Computed values

cubic Mo (Im-3m), bound vacancy–phosphorus pair, P at a site neighboring 14 Mo
functional: DFT-r2SCAN
shortest phosphorus-molybdenum distance: 2.72 Å
off-center displacement of P from the vacancy at the nearest ideal Mo site: 0.00 Å